DFT results

At the ωB97M-V/C-PCM//B3LYP-D4 level, the splitting of the germanium–oxygen bond in GeH₃-OH by an F⁻ ion in water (associative pathway, 3 additional explicit waters, etchant concentration 1 mol/L) (remark: this method missed its lab check; the change with temperature is unreliable; rough, as its top isn't a saddle) shows a log10 of the Eyring rate constant per bond (s⁻¹) at 80 °C and 1 M etchant of -1.4.

At the r2SCAN-D4/SMD//B3LYP-D4 level, the cleavage of the Si–O bond in the Hf silicate model cluster Si(OH)₃-OHf(OH)₃ by aqueous HF₂⁻ (associative pathway, 3 additional explicit waters, etchant concentration 1 mol/L) (remark: this method missed its lab check; the change with temperature is unreliable; the metal has fewer neighbors than in many solids, so may react far more easily than its film; the metal may hold too few waters; forms with a further bridge, which can be much lower, were left out) shows a log10 of the Eyring rate constant per bond (s⁻¹) at 80 °C and 1 M etchant of 4.1.

According to ωB97M-V/C-PCM//B3LYP-D4, the aqueous cleavage of the Si-C bond of Si(CH2SiH3)F2-CH2SiH3 (a cluster model of SiC or SiCO) by OH⁻ (3 further explicit waters, etchant at 1 mol/L, associative path) (remark: this method missed its lab check; the change with temperature is unreliable) has a log10 of the Eyring rate constant per bond (s⁻¹) at 80 °C and 1 M etchant of -4.7.

At the LC-ωPBE-D3(BJ)/SMD//B3LYP-D4 level, neutral Si–O bond hydrolysis in SiF₃–OSi(OH)₂F (SiO₂ cluster model) in water (associative route in pure H₂O, 3 explicit waters in addition to the reactants) (remark: this method missed its lab check; the change with temperature is unreliable) shows a log10(k_Eyring/s⁻¹) per bond at 80 °C in pure water of 7.9 and a log10(k_Eyring/s⁻¹) per bond at 160 °C in pure water of 7.1.

According to ωB97M-V/C-PCM//B3LYP-D4, the aqueous cleavage of the Si-N bond of Si(OPO(OH)2)(OH)2-NHSiH3 (a cluster model of nitride in phosphoric acid) by acid hydrolysis with H3O⁺ (associative pathway, 3 additional explicit waters, etchant concentration 1 mol/L) (remark: this method missed its lab check; the change with temperature is unreliable; ωB97M-V's Si-N barriers are far below those from measured etch rates) has a log10 of the Eyring rate constant per bond (s⁻¹) at 80 °C and 1 M etchant of 7.2 and a log10 of the Eyring rate constant per bond (s⁻¹) at 160 °C and 1 M etchant of 6.2.

According to LC-ωPBE-D3(BJ)/SMD//B3LYP-D4, aqueous-phase scission of the silicon–germanium bond in Si(GeH₃)₂F-GeH₃ (a molecular model for SiGe) by the HF₂⁻ ion (associative pathway, 3 additional explicit waters, etchant concentration 1 mol/L) (remark: this method missed its lab check; the change with temperature is unreliable; rough, as its top isn't a saddle; ωB97M-V's barriers for Ge and SiGe are far above those from measured etch rates) has a log10 of the Eyring rate constant per bond (s⁻¹) at 80 °C and 1 M etchant of -1.5.

According to r2SCAN-D4/SMD//B3LYP-D4, NH₃-assisted hydrolysis of the Si–C bond in Si(OH)₃-CH₃ (a low-k organosilicate cluster model) in aqueous solution (associative pathway, 3 additional explicit waters, etchant concentration 1 mol/L) (remark: this method missed its lab check; the change with temperature is unreliable) has a log10 of the Eyring rate constant per bond (s⁻¹) at 80 °C and 1 M etchant of -11.3.

According to LC-ωPBE-D3(BJ)/SMD//B3LYP-D4, Ge–Si bond oxidation in GeHF₂-SiH₃ (SiGe cluster model) by aqueous H₂O₂ (multistep oxidation in 1 M etchant with 3 extra explicit solvent waters) (remark: this method missed its lab check; the change with temperature is unreliable; ωB97M-V's barriers for Ge and SiGe are far above those from measured etch rates) has a log10 of the Eyring rate constant per bond (s⁻¹) at 80 °C and 1 M etchant of -7.4.

According to ωB97M-V/C-PCM//B3LYP-D4, silicon–hydrogen bond hydrolysis by liquid water for silicon modeled as a SiH(SiH₃)₂-H cluster (no further explicit waters, etchant at 1 mol/L, direct path with no adduct) (remark: this method missed its lab check; the change with temperature is unreliable) has a log10(k_Eyring/s⁻¹) per bond at 80 °C in pure water of -14.2 and a log10(k_Eyring/s⁻¹) per bond at 160 °C in pure water of -10.0.

According to DLPNO-CCSD(T)/CBS//B3LYP-D4 plus ωB97M-V/SMD solvation, the solution-phase Si-Si bond oxidation of Si(SiH₃)₂(OH)-SiH₃ (Si cluster model, oxidizer: H₂O₂, solvent: water) (no further explicit waters, etchant at 1 mol/L, one-step oxidation) (remark: this method missed its lab check; the change with temperature is unreliable; a closed shell was kept, though an open one is lower) has a log10 of the Eyring rate constant per bond (s⁻¹) at 80 °C and 1 M etchant of -6.9.

According to DLPNO-CCSD(T)/CBS//B3LYP-D4 plus ωB97M-V/SMD solvation, the aqueous-phase scission of the Si-C linkage by F⁻ in the Si(OH)₂F-CH₃ cluster representing a low-κ organosilicate dielectric (associative pathway, 3 additional explicit waters, etchant concentration 1 mol/L) (remark: this method missed its lab check; the change with temperature is unreliable) has a log10 of the Eyring rate constant per bond (s⁻¹) at 80 °C and 1 M etchant of -15.1.

At the LC-ωPBE-D3(BJ)/SMD//B3LYP-D4 level, Si-Cl bond breaking in SiH₃-Cl (etchant: HF, solvent: water) (associative pathway, 3 additional explicit waters, etchant concentration 1 mol/L) (remark: this method missed its lab check; the change with temperature is unreliable; rough, as its top isn't a saddle) shows a log10 of the Eyring rate constant per bond (s⁻¹) at 80 °C and 1 M etchant of 5.5.

According to PBE0-D3(BJ)/SMD//B3LYP-D4, the aqueous cleavage of the Si-O bond of Si(OH)2-O in the ring Si(OH)2O(SiH2O)3 (a cluster model of SiO2) by water (helped by H3PO4) (associative pathway, 3 additional explicit waters, etchant concentration 1 mol/L) (remark: this method missed its lab check; the change with temperature is unreliable) has a log10 of the Eyring rate constant per bond (s⁻¹) at 80 °C and 1 M etchant of -3.1 and a log10 of the Eyring rate constant per bond (s⁻¹) at 160 °C and 1 M etchant of -2.4.

At the LC-ωPBE-D3(BJ)/SMD//B3LYP-D4 level, the aqueous cleavage of the Ge-H bond of Ge(GeH3)2(OH)-H (a cluster model of germanium) by OH⁻ (3 further explicit waters, etchant at 1 mol/L, associative path) (remark: this method missed its lab check; the change with temperature is unreliable; rough, as its top isn't a saddle; ωB97M-V's barriers for Ge and SiGe are far above those from measured etch rates) shows a log10 of the Eyring rate constant per bond (s⁻¹) at 80 °C and 1 M etchant of -4.7.

According to LC-ωPBE-D3(BJ)/SMD//B3LYP-D4, the aqueous cleavage of the Si-O bond of Si(OH)F2-OSiH3 (a cluster model of SiO2) by water (helped by NH4⁺) (associative pathway, 3 additional explicit waters, etchant concentration 1 mol/L) (remark: this method missed its lab check; the change with temperature is unreliable) has a log10 of the Eyring rate constant per bond (s⁻¹) at 80 °C and 1 M etchant of 3.7.

At the r2SCAN-D4/SMD//B3LYP-D4 level, the aqueous cleavage of the Si-C bond of Si(OH)3-C≡CH (a cluster model of a low-k film, as made or after a plasma) by acid hydrolysis with H3O⁺ (associative pathway, 3 additional explicit waters, etchant concentration 1 mol/L) (remark: this method missed its lab check; the change with temperature is unreliable; probably too high, as the hydronium must stay beside the bond) shows a log10 of the Eyring rate constant per bond (s⁻¹) at 80 °C and 1 M etchant of -7.8 and a log10 of the Eyring rate constant per bond (s⁻¹) at 160 °C and 1 M etchant of -5.9.

According to DLPNO-CCSD(T)/CBS//B3LYP-D4 plus ωB97M-V/SMD solvation, the aqueous oxidation of the Si-P bond of SiH2(OH)-PH2 (a cluster model of phosphorus-doped silicon) by HO2⁻ (multistep oxidation in 1 M etchant with 3 extra explicit solvent waters) (remark: this method missed its lab check; the change with temperature is unreliable) has a log10 of the Eyring rate constant per bond (s⁻¹) at 80 °C and 1 M etchant of 6.7.

At the LC-ωPBE-D3(BJ)/SMD//B3LYP-D4 level, the aqueous cleavage of the Si-C bond of Si(OH)3-CH2SiH3 (a cluster model of SiC or SiCO) by F⁻ (3 further explicit waters, etchant at 1 mol/L, associative path) (remark: this method missed its lab check; the change with temperature is unreliable) shows a log10 of the Eyring rate constant per bond (s⁻¹) at 80 °C and 1 M etchant of -11.9.

According to ωB97M-V/C-PCM//B3LYP-D4, Si–C bond cleavage by aqueous OH⁻ in the low-k organosilicate cluster model Si(CH₃)₂(OH)-CH₃ (with 3 extra water molecules treated explicitly, 1 mol L⁻¹ etchant, direct pathway involving no adduct) (remark: this method missed its lab check; the change with temperature is unreliable; B3LYP-D4 and ωB97M-V disagree, so the saddle may be misplaced) has a log10 of the Eyring rate constant per bond (s⁻¹) at 80 °C and 1 M etchant of -10.3.

According to r2SCAN-D4/SMD//B3LYP-D4, the Ge(GeH₃)(OH)₂-GeH₃ + Cl₂ reaction in water (Ge–Ge bond oxidation, Ge cluster model) (microsolvated by 3 additional waters, 1 mol/L etchant, concerted oxidation) (remark: this method missed its lab check; the change with temperature is unreliable; ωB97M-V's barriers for Ge and SiGe are far above those from measured etch rates) has a log10 of the Eyring rate constant per bond (s⁻¹) at 80 °C and 1 M etchant of 4.4.

According to r2SCAN-D4/SMD//B3LYP-D4, the aqueous cleavage of the Si-Cl bond of Si(OSiH3)2(OH)-Cl (a cluster model of SiO2 with leftover Cl) by water (associative route in pure H₂O, 3 explicit waters in addition to the reactants) (remark: this method missed its lab check; the change with temperature is unreliable) has a log10(k_Eyring/s⁻¹) per bond at 80 °C in pure water of 5.3 and a log10(k_Eyring/s⁻¹) per bond at 160 °C in pure water of 5.2.

According to r2SCAN-D4/SMD//B3LYP-D4, the Hf-O bond-breaking reaction in wet etching of Hf silicate by aqueous H₃PO₄ (cluster model HfF₃-OSi(OH)₃) (1 M etchant, 3 more waters treated explicitly, bond from the metal to the incoming group forms first) (remark: this method missed its lab check; the change with temperature is unreliable; rough, as its top isn't a saddle; the metal has fewer neighbors than in many solids, so may react far more easily than its film; the metal may hold too few waters; ωB97M-V's barriers on metals are below measured ones; forms with a further bridge, which can be much lower, were left out) has a log10 of the Eyring rate constant per bond (s⁻¹) at 80 °C and 1 M etchant of 4.0 and a log10 of the Eyring rate constant per bond (s⁻¹) at 160 °C and 1 M etchant of 5.6.

According to DLPNO-CCSD(T)/CBS//B3LYP-D4 plus ωB97M-V/SMD solvation, Si-C bond breaking in the Si(OH)F₂-CH₂SiH₃ model cluster for SiC or SiCO (etch species: OH⁻, solvent: water) (associative pathway, 3 additional explicit waters, etchant concentration 1 mol/L) (remark: this method missed its lab check; the change with temperature is unreliable) has a log10 of the Eyring rate constant per bond (s⁻¹) at 80 °C and 1 M etchant of -6.1.

At the PBE0-D3(BJ)/SMD//B3LYP-D4 level, the aqueous cleavage of the Ge-S bond of Ge(OH)3-SGeH3 (a cluster model of sulfur-passivated germanium) by H3PO4 (associative pathway, 3 additional explicit waters, etchant concentration 1 mol/L) (remark: this method missed its lab check; the change with temperature is unreliable) shows a log10 of the Eyring rate constant per bond (s⁻¹) at 80 °C and 1 M etchant of 0.1 and a log10 of the Eyring rate constant per bond (s⁻¹) at 160 °C and 1 M etchant of 0.3.